DFT results

1. Ba2InPbP in P21/m: r²SCAN+rVV10 minimum In–P interatomic distance 2.49 Å, minimum In–Pb interatomic distance 2.89 Å, minimum Ba–P interatomic distance 3.09 Å